Computed values

Compound; Symmetry; Functional; Elastic constant C44 [GPa]; Poisson's ratio (Hill average); Longitudinal speed of sound in a polycrystal [km/s]; Transverse speed of sound in a polycrystal [km/s]; Elastic Debye temperature [K]
KGeSb; P3m1; MACE-MPA-0 (machine-learned potential); 12.43; 0.299; 3.375; 1.807; 189.0